Simulation summary

Within HSE06+rVV10 on r²SCAN+rVV10 geometries, one In atom on free-standing monolayer 1H-MoS2 with a 21.8° tilt boundary of pentagons and heptagons, with Mo-Mo bonds (remark: not checked against measurements) is found to have a barrier to pass through the sheet from where it lands of 2.68 eV.
Within HSE06+rVV10 on r²SCAN+rVV10 geometries, Pb single atom on pristine 1H-phase MoS2 monolayer, free-standing (remark: not checked against measurements; assumes that the spin changes freely) is found to have a barrier to pass through the sheet from where it lands of 6.46 eV.